Computed values

At the rVV10 level, Cl6 Li2 Re1 in R-3 shows a Hill shear modulus of 11.15 GPa, an E_Hill of 28.31 GPa, an elastic stiffness c11 of 50.38 GPa, an elastic stiffness c12 of 14.93 GPa, an elastic stiffness c13 of 8.57 GPa and an elastic stiffness c33 of 28.34 GPa.
At the HSE06 level, Al1 La2 Sn1 in Amm2 shows a D(E) averaged from about 0.2 eV below to about 0.2 eV above E_F of 0.794 states/eV per atom, an average electron speed at the Fermi level of 2.883 10⁵ m/s, a Hill shear modulus of 32.35 GPa, an E_Hill of 81.26 GPa, a VRH Poisson's ratio of 0.256 and a polycrystalline longitudinal sound velocity of 4.164 km/s.
According to GW (G0W0 from r2SCAN), S5 Se1 Sn3 in R3 has a computed electronic band gap of 2.32 eV.
At the MACE-MPA-0 (machine-learned potential) level, Ba2 O6 Sn1 Ta1 in P4/mmm (-0.75% axial strain in the [110] direction) shows a wavenumber of the lowest-lying optical phonon at the Brillouin zone centre (negative if imaginary) of -38.25 cm^-1.
At the PBEsol level, ordered Sc0.5In0.5N in R-3m shows an enthalpy of formation of -0.96 eV per atom.
According to GW (G0W0 from r2SCAN), BaBi2O4 in R-3m has a computed E_g^dir of 3.779 eV.
At the Stillinger-Weber (force field) level, β-HgS in F-43m (-1% uniaxial strain along [001]) shows an E_strained − E_unstrained of 0.392 meV/atom and a uniaxial tensile stress (negative in compression) of -0.496 GPa.
According to mTASK, Ba1 Ga1 Sb1 in P3m1 has a reciprocal of the direction-averaged inverse hole effective mass of 0.316 mₑ.
At the PBEsol level, Cd1 Ir1 Pb1 Rh1 in F-43m (cell parameters taken from IrRhCdGa) shows a wavenumber of the lowest-lying optical phonon at the Brillouin zone centre (negative if imaginary) of 158.6 cm^-1.
According to HISS, Bi1 S6 Sb3 in Cm (under 1.5 GPa pressure) has a computed E_g^dir of 1.049 eV.
At the HSE06 level, Br1 Cl4 I1 Rb2 Se1 in I4mm ((110) biaxial strain, ε_∥ = +2.4%, ε_⊥ = 0) shows a computed E_g^dir of 2.891 eV.
At the PBEsol level, Ga2 Ge1 Te4 in C2/m (cell parameters taken from Sc2GeTe4) shows a D(E) averaged from about 0.2 eV below to about 0.2 eV above E_F of 0.420 states/eV per atom.
According to r2SCAN+D3(BJ)-ATM, ordered LiIn0.5Ga0.5Se2 in I-4 (cell parameters taken from Li2InGaS4) has a computed E_g^dir of 2.835 eV.
According to HSE06, Al1 Bi2 Tl1 in I-42d has an enthalpy of formation of 0.07 eV per atom.
According to HSE06, Sn2BiSbS5 in R3m (remark: doubtful: the gap is so narrow that the bands may be crossed or inverted) has a computed electronic band gap of 0.09 eV.
At the optB88-vdW level, Lu1 Ru3 Ta2 in P4/mmm shows a D(E) averaged from about 0.2 eV below to about 0.2 eV above E_F of 0.793 states/eV per atom.